According to r2SCAN meta-GGA, Ca4MgAl2 (R-3m) has a 400–700 nm absorption cross section per volume of a sphere in water in the small-particle limit of 23 μm²/μm³ and a 700–1350 nm absorption cross section per volume of a sphere in water in the small-particle limit of 7.8 μm²/μm³.
According to r2SCAN+rVV10, rhombohedral MgO8Pt3 (No. 166) has a 400–700 nm absorption cross section per volume of a sphere in water in the small-particle limit of 5.6 μm²/μm³ and a 700–1350 nm absorption cross section per volume of a sphere in water in the small-particle limit of 6.6 μm²/μm³.
According to r2SCAN meta-GGA, tetragonal Au4CaSc (No. 123) has a 400–700 nm absorption cross section per volume of a sphere in water in the small-particle limit of 20 μm²/μm³ and a 700–1350 nm absorption cross section per volume of a sphere in water in the small-particle limit of 6.9 μm²/μm³.
According to r2SCAN meta-GGA, hexagonal cobalt monotelluride (CoTe) (No. 194) has a 400–700 nm absorption cross section per volume of a sphere in water in the small-particle limit of 16 μm²/μm³ and a 700–1350 nm absorption cross section per volume of a sphere in water in the small-particle limit of 5.4 μm²/μm³.
At the r2SCAN meta-GGA level, tetragonal AgBaCuSn2 (No. 119) shows a 400–700 nm absorption cross section per volume of a sphere in water in the small-particle limit of 18 μm²/μm³ and a 700–1350 nm absorption cross section per volume of a sphere in water in the small-particle limit of 10 μm²/μm³.
At the r2SCAN meta-GGA level, orthorhombic AuScY (No. 62) shows a 400–700 nm absorption cross section per volume of a sphere in water in the small-particle limit of 20 μm²/μm³ and a 700–1350 nm absorption cross section per volume of a sphere in water in the small-particle limit of 5.6 μm²/μm³.
At the r2SCAN meta-GGA level, tetragonal Ca2CuY (No. 99) shows a 400–700 nm absorption cross section per volume of a sphere in water in the small-particle limit of 42 μm²/μm³ and a 700–1350 nm absorption cross section per volume of a sphere in water in the small-particle limit of 7.2 μm²/μm³.
At the r2SCAN meta-GGA level, tetragonal LaSnY (No. 139) shows a 400–700 nm absorption cross section per volume of a sphere in water in the small-particle limit of 18 μm²/μm³ and a 700–1350 nm absorption cross section per volume of a sphere in water in the small-particle limit of 5.0 μm²/μm³.
According to r2SCAN meta-GGA, monoclinic Al4La3Pt2 (No. 12) has a 400–700 nm absorption cross section per volume of a sphere in water in the small-particle limit of 22 μm²/μm³ and a 700–1350 nm absorption cross section per volume of a sphere in water in the small-particle limit of 5.5 μm²/μm³.
According to r2SCAN meta-GGA, monoclinic AuSi (No. 12) has a 400–700 nm absorption cross section per volume of a sphere in water in the small-particle limit of 7.8 μm²/μm³ and a 700–1350 nm absorption cross section per volume of a sphere in water in the small-particle limit of 4.5 μm²/μm³.
At the r2SCAN meta-GGA level, hexagonal Nb4PdSe8 (No. 194) shows a 400–700 nm absorption cross section per volume of a sphere in water in the small-particle limit of 9.7 μm²/μm³ and a 700–1350 nm absorption cross section per volume of a sphere in water in the small-particle limit of 8.4 μm²/μm³.
At the r2SCAN meta-GGA level, tetragonal FKNb4O5 (No. 123) shows a 400–700 nm absorption cross section per volume of a sphere in water in the small-particle limit of 15 μm²/μm³ and a 700–1350 nm absorption cross section per volume of a sphere in water in the small-particle limit of 3.5 μm²/μm³.
According to r2SCAN meta-GGA, orthorhombic CuGeHf (No. 62) has a 400–700 nm absorption cross section per volume of a sphere in water in the small-particle limit of 13 μm²/μm³ and a 700–1350 nm absorption cross section per volume of a sphere in water in the small-particle limit of 5.6 μm²/μm³.
At the r2SCAN+rVV10 level, hexagonal Ag2AsBiSr2 (No. 187) shows a 400–700 nm absorption cross section per volume of a sphere in water in the small-particle limit of 9.6 μm²/μm³ and a 700–1350 nm absorption cross section per volume of a sphere in water in the small-particle limit of 1.8 μm²/μm³.
At the r2SCAN+rVV10 level, hexagonal Bi2Ca3In3Sn (No. 189) shows a 400–700 nm absorption cross section per volume of a sphere in water in the small-particle limit of 14 μm²/μm³ and a 700–1350 nm absorption cross section per volume of a sphere in water in the small-particle limit of 6.8 μm²/μm³.
According to r2SCAN meta-GGA, tetragonal AuCaPdSi2 (No. 119) has a 400–700 nm absorption cross section per volume of a sphere in water in the small-particle limit of 25 μm²/μm³ and a 700–1350 nm absorption cross section per volume of a sphere in water in the small-particle limit of 6.8 μm²/μm³.
According to r2SCAN meta-GGA, orthorhombic In2Pt3ZnZr3 (No. 38) has a 400–700 nm absorption cross section per volume of a sphere in water in the small-particle limit of 12 μm²/μm³ and a 700–1350 nm absorption cross section per volume of a sphere in water in the small-particle limit of 4.2 μm²/μm³.
At the r2SCAN+rVV10 level, orthorhombic Bi2PtSr (No. 65) shows a 400–700 nm absorption cross section per volume of a sphere in water in the small-particle limit of 19 μm²/μm³ and a 700–1350 nm absorption cross section per volume of a sphere in water in the small-particle limit of 5.4 μm²/μm³.
According to r2SCAN meta-GGA, tetragonal PdRhSbSnSr (No. 129) has a 400–700 nm absorption cross section per volume of a sphere in water in the small-particle limit of 34 μm²/μm³ and a 700–1350 nm absorption cross section per volume of a sphere in water in the small-particle limit of 6.9 μm²/μm³.
According to r2SCAN meta-GGA, La2AuAl6Si4 (R-3m) has a 400–700 nm absorption cross section per volume of a sphere in water in the small-particle limit of 11 μm²/μm³ and a 700–1350 nm absorption cross section per volume of a sphere in water in the small-particle limit of 6.1 μm²/μm³.
At the r2SCAN+rVV10 level, Ca2CuZn (R3m) shows a 400–700 nm absorption cross section per volume of a sphere in water in the small-particle limit of 54 μm²/μm³ and a 700–1350 nm absorption cross section per volume of a sphere in water in the small-particle limit of 4.7 μm²/μm³.
According to r2SCAN meta-GGA, cubic BaF12Hg4 (No. 229) has a 400–700 nm absorption cross section per volume of a sphere in water in the small-particle limit of 4.4 μm²/μm³ and a 700–1350 nm absorption cross section per volume of a sphere in water in the small-particle limit of 42 μm²/μm³.
At the r2SCAN meta-GGA level, ScZr4 (I4/m) shows a 400–700 nm absorption cross section per volume of a sphere in water in the small-particle limit of 16 μm²/μm³ and a 700–1350 nm absorption cross section per volume of a sphere in water in the small-particle limit of 4.9 μm²/μm³.
According to r2SCAN meta-GGA, monoclinic AuSn2Sr (No. 11) has a 400–700 nm absorption cross section per volume of a sphere in water in the small-particle limit of 16 μm²/μm³ and a 700–1350 nm absorption cross section per volume of a sphere in water in the small-particle limit of 7.2 μm²/μm³.
According to r2SCAN meta-GGA, orthorhombic Cu3YZn2 (No. 65) has a 400–700 nm absorption cross section per volume of a sphere in water in the small-particle limit of 32 μm²/μm³ and a 700–1350 nm absorption cross section per volume of a sphere in water in the small-particle limit of 3.0 μm²/μm³.
According to r2SCAN+rVV10, La4TeS3 (P63/mmc) has a 400–700 nm absorption cross section per volume of a sphere in water in the small-particle limit of 32 μm²/μm³ and a 700–1350 nm absorption cross section per volume of a sphere in water in the small-particle limit of 12 μm²/μm³.
At the r2SCAN meta-GGA level, monoclinic MgSe4Zr2 (No. 10) shows a 400–700 nm absorption cross section per volume of a sphere in water in the small-particle limit of 14 μm²/μm³ and a 700–1350 nm absorption cross section per volume of a sphere in water in the small-particle limit of 16 μm²/μm³.
At the r2SCAN meta-GGA level, tetragonal Pt2RhRu (No. 119) shows a 400–700 nm absorption cross section per volume of a sphere in water in the small-particle limit of 6.7 μm²/μm³ and a 700–1350 nm absorption cross section per volume of a sphere in water in the small-particle limit of 1.5 μm²/μm³.
According to r2SCAN meta-GGA, monoclinic Ga2NiSr2 (No. 12) has a 400–700 nm absorption cross section per volume of a sphere in water in the small-particle limit of 28 μm²/μm³ and a 700–1350 nm absorption cross section per volume of a sphere in water in the small-particle limit of 6.2 μm²/μm³.
According to r2SCAN meta-GGA, tetragonal As2CaCu6 (No. 123) has a 400–700 nm absorption cross section per volume of a sphere in water in the small-particle limit of 22 μm²/μm³ and a 700–1350 nm absorption cross section per volume of a sphere in water in the small-particle limit of 8.1 μm²/μm³.
According to r2SCAN meta-GGA, tetragonal Cu4RhZn5 (No. 123) has a 400–700 nm absorption cross section per volume of a sphere in water in the small-particle limit of 26 μm²/μm³ and a 700–1350 nm absorption cross section per volume of a sphere in water in the small-particle limit of 2.3 μm²/μm³.
According to r2SCAN meta-GGA, tetragonal CuNi3Sb4Sr2 (No. 115) has a 400–700 nm absorption cross section per volume of a sphere in water in the small-particle limit of 20 μm²/μm³ and a 700–1350 nm absorption cross section per volume of a sphere in water in the small-particle limit of 9.7 μm²/μm³.